Task: estimate the DFT (PBEsol) result for AlAsSSe3 [P1].
Answer: hole mass (harmonic mean over directions) 0.764 m_e

Task: estimate the r²SCAN+D3(BJ) result for CO2 [R-3c, #167] (at 1 GPa) (remark: doubtful).
Answer: hole mass (harmonic mean over directions) 4.037 m_e

Task: estimate the GAM result for InBiSb2O8 [I-4].
Answer: hole mass (harmonic mean over directions) 1.783 m_e

Task: estimate the rVV10 result for C10H10F6ClN2P [C2/m] (+4.5% shear strain between [100] and [010]) (remark: doubtful).
Answer: hole mass (harmonic mean over directions) 7.137 m_e

Task: estimate the DFT (PBEsol) result for Ba2SrZr2TiO9 [P-3m1] (remark: doubtful).
Answer: hole mass (harmonic mean over directions) 1.203 m_e

Task: estimate the LAK result for Na3SeO4F [I4/mcm] (remark: doubtful).
Answer: hole mass (harmonic mean over directions) 2.349 m_e

Q: What does GAM give for N2O [Pnma, #62] (at 2 GPa) (remark: doubtful)?
A: The hole mass (harmonic mean over directions) is 4.886 m_e.

Q: What does r²SCAN+rVV10 give for KAlO2 [Pbca, #61] (+0.8% biaxial strain in the (001) plane) (remark: doubtful)?
A: The hole mass (harmonic mean over directions) is 4.208 m_e.

Task: estimate the rMGGAC result for Rh4Sb4SeS3 [R3].
Answer: hole mass (harmonic mean over directions) 0.408 m_e

Q: What does r²SCAN+D3(BJ) give for C22H24S2 [P-1, #2] (at 1.5 GPa) (remark: doubtful)?
A: The hole mass (harmonic mean over directions) is 2.139 m_e.

Q: What does DFT (r2SCAN) give for Lu4Sn3GeO14 [R-3m]?
A: The hole mass (harmonic mean over directions) is 1.138 m_e.

Task: estimate the optB88-vdW result for Ag2MgSiO4 [I-4, #82] (at 2 GPa) (remark: doubtful).
Answer: hole mass (harmonic mean over directions) 2.398 m_e

Task: estimate the DFT (r2SCAN) result for C7H5N3O6 [P-1, #2] (remark: doubtful).
Answer: hole mass (harmonic mean over directions) 5.108 m_e

Task: estimate the DFT (PBEsol) result for Cs2NiBrCl5 [I4mm, #107] (+2.4% biaxial strain in the (001) plane) (remark: doubtful).
Answer: hole mass (harmonic mean over directions) 1.550 m_e

Q: What does PBEsol+D3 give for CsClF [I4/mmm, #139] (remark: doubtful)?
A: The hole mass (harmonic mean over directions) is 4.259 m_e.

Q: What does DFT (PBEsol) give for BeCdSi2As4 [I-4, #82]?
A: The hole mass (harmonic mean over directions) is 0.192 m_e.

Q: What does DFT (r2SCAN) give for HfTi2Ni4Sb4 [Ama2, #40] (on the lattice of HfTi2Pt4Sb4) (remark: doubtful)?
A: The hole mass (harmonic mean over directions) is 0.604 m_e.

Q: What does PBEsol+D3(BJ) give for B2S2O9 [C2, #5] (at 3 GPa)?
A: The hole mass (harmonic mean over directions) is 2.441 m_e.

Task: estimate the rev-vdW-DF2 result for TaOBr2I [C2/m, #12].
Answer: hole mass (harmonic mean over directions) 2.105 m_e

Q: What does DFT-LDA give for UO2Cl2 [R-3m, #166] (remark: doubtful)?
A: The hole mass (harmonic mean over directions) is 1.852 m_e.

Task: estimate the DFT-LDA result for C7H8P2O2 [P-1, #2].
Answer: hole mass (harmonic mean over directions) 0.755 m_e

Task: estimate the DFT (r2SCAN) result for K2Sn4SeS7 [P1, #1] (+2% biaxial strain in the (010) plane).
Answer: hole mass (harmonic mean over directions) 2.741 m_e, energy relative to the unstrained cell 2.620 meV/atom and mean in-plane stress, positive in tension 0.721 GPa

Q: What does r²SCAN+D3(BJ) give for C10H10Br2CdN6O2 [P-1] (remark: doubtful)?
A: The hole mass (harmonic mean over directions) is 1.242 m_e.

Q: What does GLLB-SC give for Zn5CdB2P2O14 [P1]?
A: The hole mass (harmonic mean over directions) is 2.127 m_e.

Task: estimate the mTASK result for C6H8B2O4 [P-1, #2] (remark: doubtful).
Answer: hole mass (harmonic mean over directions) 1.956 m_e

Q: What does DFT (r2SCAN) give for MgPb3TeS2Se [P1, #1] (at 0.5 GPa)?
A: The hole mass (harmonic mean over directions) is 0.284 m_e.

Task: estimate the SG4 result for Hg2SiTe4 [I-42m, #121].
Answer: hole mass (harmonic mean over directions) 0.157 m_e, shear modulus (Hill average) 12.27 GPa, Young's modulus (Hill average) 31.51 GPa, elastic constant C11 40.11 GPa and elastic constant C12 12.81 GPa

Task: estimate the PBEsol+U result for LiNbO3-type MgTiO3 [R3c].
Answer: hole mass (harmonic mean over directions) 1.951 m_e

Task: estimate the rVV10 result for C18H24N2O4 [P-1, #2] (at 1 GPa) (remark: doubtful: the cell isn't fully relaxed).
Answer: hole mass (harmonic mean over directions) 1.453 m_e

Q: What does vdW-DF-C09 give for MoO3-II [P2_1/m, #11] (+1.5% shear strain between [100] and [010]) (remark: doubtful)?
A: The hole mass (harmonic mean over directions) is 1.634 m_e.

Task: estimate the DFT (r2SCAN) result for ordered Mg0.5Hg0.5Te [Pmn2_1, #31] (+1.5% uniaxial strain along [010]).
Answer: hole mass (harmonic mean over directions) 0.238 m_e, energy relative to the unstrained cell 0.895 meV/atom and uniaxial stress, positive in tension 0.555 GPa

Q: What does DFT (r2SCAN) give for CsKTeF6 [P312, #149] (remark: doubtful: two programs disagree under PBEsol)?
A: The hole mass (harmonic mean over directions) is 4.670 m_e.